Computed values

Calculations on the recoil ejection of GaF from the surface of F,H-passivated GaN(10-10) (1 F per outermost Ga, 1 H per outermost N) (COM kick to GaF along the outward normal, E_recoil = 11.17 eV, 3 Ga-N bonds to slab, group's Ga at depth 1.60 Å from topmost atom, A_cell = 0.99 nm², T = 0 K, one run) with r2SCAN molecular dynamics yield a GaF height at 155.8 fs relative to its initial position of 3.52 angstrom.